According to DFT-r2SCAN, an O atom (bonded to 3 In and 1 Zn; 3.14 Å from the defect) at an O vacancy holding one H (charge -1; as H on metal; the missing O was bonded to 1 In, 1 Ga and 1 Zn; nearest metals Zn at 1.6 Å, In at 2.0 Å, Ga at 2.5 Å, Zn at 3.1 Å and Zn at 3.5 Å) in amorphous InGaZnO4 quenched at 270 K/ps (remark: such values missed their lab check; a learned potential made the glass; it may ionize in a larger cell; metals trap two of the electrons, and in HSE06 such forms are almost never as stable as charge +1; includes a lasting rearrangement of the glass) has a ¹⁷O NMR quadrupolar coupling parameter C_Q of 1.29 MHz and an EFG asymmetry parameter η of 0.18.